Simulation summary

BEEF-vdW predicts that a substitutional mercury impurity at the indium site in InAl$_3$As$_2$Sb$_2$ (space group Cm) (on 1 of 4 sublattice sites) has a ΔE$_{sub}$ of 1.25 eV.